Simulation summary

| formula | case | functional | scissile P–H bond distance [angstrom] | Mayer bond order of the P–H bond broken in the reaction | Ru-P internuclear distance for the bond formed in going from reactants to products [angstrom] | Mayer bond order of the new Ru–P bond made by the reaction | Ru-H internuclear distance for the bond formed in going from reactants to products [angstrom] | Mayer bond order of the new Ru–H bond made by the reaction |
|---|---|---|---|---|---|---|---|---|
| encounter complex of Ru(C6H6) and PH3 en route to the oxidative-addition product RuH(C6H6)(PH2) in the gas phase | triplet state | ωB97X-D3(BJ) | 1.42 | 0.94 | 2.29 | 0.87 | 3.22 | 0.00 |